Computed values

We ran DD-RSH-CAM on silver in an interstitial position (Ag_i) in CuAu-ordered GaAlAs2 (ordered phase of the alloy) (remark: a lower state may be missing; the guest may have taken a host atom's site; this method missed its lab check) and found that its lowest stable charge state q is -1 e.
We ran LAK on r2SCAN geometries on a Ga atom (bonded to 4 O at 1.80 to 1.93 Å) in amorphous In-Ga-Zn oxide (In:Ga:Zn = 3:2:1) (defect-free, quenched sample 1) (remark: such values missed their lab check; a learned potential made the glass) and found that its ⁷¹Ga NMR quadrupolar coupling parameter C_Q is 26.4 MHz.
When an O atom (bonded to 1 In, 1 Ga and 1 Zn; 3.17 Å from the defect) at interstitial H (charge +1; as a hydroxyl; nearest metals Zn at 2.4 Å, Zn at 2.5 Å, In at 2.6 Å, In at 2.8 Å and Ga at 3.3 Å) in amorphous InGaZnO4 (cooled at 3 K/ps) is calculated with LAK on r2SCAN geometries (remark: such values missed their lab check; a learned potential made the glass), the ¹⁷O quadrupolar coupling constant C_Q is -3.57 MHz.
When gaseous Au(CO) (name: carbonylgold) is calculated with binary-encounter-Bethe (BEB) theory on Hartree-Fock orbitals with an ωB97M-V threshold (remark: not checked against measurements; Hartree-Fock's electronic state may differ from DFT's), the peak electron-impact total ionization cross section (TICS) is 8.38 Å² and the electron ionization (EI) cross-section peak energy is 82 eV.
We ran r2SCAN + one-dimensional multiphonon theory with HSE06 coupling on Pt on Si's site in 4H-SiC [P63mc] (on the hexagonal site of Si, net spin 3 μB at charge -1 and 2 μB at charge -2) (remark: such values missed their lab check badly, and real capture can be far faster) and found that its direct nonradiative multiphonon electron capture cross section at T = 300 K, initial charge state -1 is 6e-17 cm².
When RuO4 adsorbed on a full inhibitor layer of butanethiol (bound by BuSH → C4H9S* + ½ H2; 6.1 per nm²) on bare Cu(111) (1.48 nm² cell, gas at 10 Pa) is calculated with transition-state theory on optB88-vdW//r2SCAN+rVV10 (remark: not checked against measurements; the adsorbed precursor is ionized, so this holds only at about one per cell; with estimated vibrations), the log10(equilibrium coverage) of the molecularly adsorbed species at 250 °C, as a fraction of sites and with reactions neglected is -3.2.
When iron substituting for silicon (FeSi) in α-quartz silica [#154] (net magnetization 5 μB (q = -1), 4 μB (q = -2)) is calculated with DD-r2SCAN + one-dimensional multiphonon theory with HSE06 coupling (remark: the repulsion is overstated; depends on where the coupling is taken; such values missed their lab check badly, and real capture can be far faster), the direct nonradiative multiphonon electron capture cross section at T = 300 K, initial charge state -1 is 1.6e-21 cm².
We ran DD-PBE0 on amorphous In-Ga-O (In:Ga = 1:2) containing one interstitial O2 molecule (at the edge of a void, where it stays an S = 1 O2 molecule at net charge 0, neither O attached to a metal atom) (remark: a learned potential made the glass; not checked against measurements, and a related check on crystals missed; one site in one model; includes a lasting rearrangement of the glass) and found that its transition level (2-/0) below Ec is 1.05 eV, its acceptor level (-/0) below Ec is 1.00 eV and its double acceptor level (2-/-) below Ec is 1.09 eV.